First-principles data

amorphous indium gallium zinc oxide with an atomic ratio of In:Ga:Zn = 3:1:2, O atom (of a hydroxyl; neighbours Ga at 1.92 Å (which has 5 O), Zn at 1.94 Å (5 O); H at 0.988 Å; 0.99 Å from the defect) at an O vacancy holding two H (charge +2; as one H on metal and a hydroxyl; the missing O was bonded to 2 In and 1 Ga; nearest metals In at 2.1 Å, In at 2.4 Å, Ga at 2.4 Å, Ga at 3.2 Å and Zn at 3.5 Å) by HSE06 ΔSCF on r²SCAN geometries (remark: a learned potential made the glass; without the cell's charged background, about 0.2 eV higher per unit of positive charge) → core-level O 1s binding-energy shift (relative to its element's mean in the defect-free film) 1.30 eV
amorphous InGaZnO4, O atom (of a hydroxyl; neighbours Ga at 1.92 Å (which has 5 O), Zn at 1.98 Å (5 O); H at 0.983 Å; 0.98 Å from the defect) at interstitial H (charge -1; as a hydroxyl; nearest metals Ga at 2.4 Å, Ga at 2.4 Å, Zn at 2.6 Å, Zn at 3.1 Å and Zn at 3.1 Å) by LAK ΔSCF on r²SCAN geometries (remark: a learned potential made the glass; metals trap two of the electrons, and in HSE06 such forms are almost never as stable as charge +1; includes a lasting rearrangement of the glass; without the cell's charged background, about 0.2 eV higher per unit of positive charge) → core-level O 1s binding-energy shift (relative to its element's mean in the defect-free film) 0.42 eV
monoclinic HfO2(001) sandwiched between Ti3AlC(001) electrodes, added O atom (bonded to 6 Ti at 2.02 to 2.11 Å; 2.1 Å into the electrode from the electrode's outer plane) at O on C's site (2.1 Å into the electrode from the electrode's outer plane) in a stack by LAK ΔSCF on r²SCAN geometries (remark: atoms' shifts narrowly missed their lab check; one small model of the interface; the stack's own moments are left out; the shift's zero is unsure by a few tenths of an eV; includes this model's interface dipole) → core-level O 1s binding-energy shift (relative to the mean line 3 to 5.5 Å from the metal in the monoclinic HfO2(001) without the defect) 0.56 eV
1 ML H(fcc)/Ru(0001), O atom (bonded to Ru; one of 2 alike) of intact adsorbed RuO4, at a coverage of 0.99/nm² by r²SCAN ΔSCF on r²SCAN+rVV10 geometries (remark: not checked against measurements; at best metastable, as a reacted form is lower; a charge-transfer final state, so the main line may lie higher) → core-level O 1s binding-energy shift (relative to O bonded to Ru in gaseous RuO4, after adding the adsorbate-free surface's work function) -5.10 eV, final-state (screening) part of the O 1s shift (relative to O bonded to Ru in gaseous RuO4, after adding the adsorbate-free surface's work function) -3.43 eV
zinc blende Si0.5Ge0.5 [F-43m, No. 216], F-O pair (F_{i}–O_{i}), an ordered alloy, charge -1, atom: O with 1 Si at 1.63 Å and 1 Ge at 1.82 Å, part of the defect by r²SCAN ΔSCF (remark: such values missed their lab check; one k-point can split like atoms by about 0.3 eV) → core-level O 1s binding-energy shift (relative to interstitial O at charge 0) -0.45 eV, initial-state part of the O 1s shift (relative to interstitial O at charge 0) -0.40 eV, final-state (screening) part of the O 1s shift (relative to interstitial O at charge 0) -0.05 eV
bare NiSi(010), in the setting Pnma, whose b is the shortest axis, O atom (bonded to 2 Si of the surface) of reacted O3 (split into O (on Si) and 2 × O (on Ni and Si)), coverage 0.89 per nm² by PBEsol ΔSCF on r²SCAN+rVV10 geometries (remark: not checked against measurements; the thin slab distorts; the surface is metastable, as it has a lower form; other products may be lower) → core-level O 1s binding-energy shift (relative to O bonded to O in gaseous O3, after adding the adsorbate-free surface's work function) -6.47 eV
SiO2 on (001) silicon (model 3), O atom (bonded to 2 Si at 1.61 to 1.66 Å with an angle of 133°; 5.2 Å from the defect's centre; 1.6 Å into the amorphous SiO2 from the interface) at a regular Si-Si bond with added F (charge -1; 0.4 Å into the Si from the interface) in a stack by HSE06 ΔSCF (remark: atoms' shifts narrowly missed their lab check; one small model of the interface; the passivant doesn't stay bonded at the defect; the named bond stays whole, and another breaks) → core-level O 1s binding-energy shift (relative to the same atom without the defect) -0.66 eV
amorphous In-Zn oxide (In:Zn = 1:2), O atom (neighbours Zn at 1.89 Å (which has 4 O), Zn at 1.89 Å (4 O), In at 2.03 Å (5 O); 2.69 Å from the defect) at an O vacancy holding one H (charge +1; as H on metal; the missing O was bonded to 1 In and 3 Zn; nearest metals Zn at 1.6 Å, Zn at 2.3 Å, In at 2.3 Å, Zn at 2.9 Å and Zn at 3.6 Å) by HSE06 ΔSCF on r²SCAN geometries (remark: not checked against measurements; a learned potential made the glass; includes a lasting rearrangement of the glass; without the cell's charged background, about 0.2 eV higher per unit of positive charge) → core-level O 1s binding-energy shift (relative to its element's mean in the defect-free film) -0.20 eV
adsorbate-free Ta(110), O atom (in OH; bonded to H, and to 3 Ta of the surface) of reacted H2O (split into OH (on Ta) and H (on Ta)), at a coverage of 0.81/nm² by PBEsol ΔSCF on r²SCAN+rVV10 geometries (remark: not checked against measurements; other products may be lower) → core-level O 1s binding-energy shift (relative to O bonded to 2 H in gaseous H2O, after adding the adsorbate-free surface's work function) -2.18 eV
pristine hexagonal La2O3(0001), surface O atom (bonded to 6 La; 2.1 Å below the surface's top heavy atom; one of 9 alike) by HSE06 ΔSCF on r²SCAN+rVV10 geometries (remark: its lab check passed, but had no case like this; the substrate's O line converged slowly; a little less sure, as it converged slowly) → core-level O 1s binding-energy shift (relative to the substrate's own line) -0.25 eV
monoclinic ZrO2, Zn replacing Zr (ZnZr), charge -2, atom: O with 2 Zr at 1.99 to 2.01 Å and 1 Zn at 2.20 Å, 2.2 Å from the defect by HSE06 ΔSCF on r²SCAN geometries (remark: such values missed their lab check) → core-level O 1s binding-energy shift (relative to the same site in the perfect crystal) -0.83 eV, core-level O 1s binding-energy shift (relative to the mean over O's sites in the perfect crystal) -1.08 eV
amorphous In-Ga-Zn oxide (In:Ga:Zn = 5:1:6), hydroxyl's O at interstitial H (charge -1; with two electrons trapped on metals) by HSE06 ΔSCF on r²SCAN geometries (remark: a learned potential made the glass; without the cell's charged background, about 0.2 eV higher per unit of positive charge; most sites may ionize in a larger cell; some sites aren't minima in HSE06; most sites include a lasting rearrangement of the glass; most sites are probably less stable than at charge +1) → core-level O 1s binding-energy shift (relative to its element's mean in the defect-free film, mean over 16 sites) 1.10 eV, core-level O 1s binding-energy shift (relative to its element's mean in the defect-free film, lowest of 16 sites) 0.28 eV, core-level O 1s binding-energy shift (relative to its element's mean in the defect-free film, highest of 16 sites) 2.45 eV, core-level O 1s binding-energy shift (relative to its element's mean in the defect-free film, mean over the 4 sites where it's bonded to 2 In and 1 Zn) 1.28 eV, core-level O 1s binding-energy shift (relative to its element's mean in the defect-free film, mean over the 5 sites where it's bonded to 1 In and 1 Zn) 0.53 eV, core-level O 1s binding-energy shift (relative to its element's mean in the defect-free film, mean over the 4 sites where it's bonded to 1 In and 2 Zn) 1.73 eV